When La2AsO2 [Fddd] is calculated with r²SCAN, the formation energy per atom is -2.94 eV per atom.
When the potassium barium niobium oxide KBa2NbO5 [#5] is calculated with r²SCAN, the formation energy per atom is -2.87 eV per atom.
When the tungsten osmium aluminum boride W2Os5AlB2 [#127] is calculated with PBE, the formation energy per atom is -0.22 eV per atom.
When BiCdTe2Br [#12] is calculated with r2SCAN+rVV10, the formation energy per atom is -0.49 eV per atom.